Computed values

Task: estimate the SevenNet-0 (machine-learned potential) result for MgTe6Zn5 [P3m1, #156] (remark: without LO-TO splitting).
Answer: highest optical phonon frequency at Γ 269 cm-1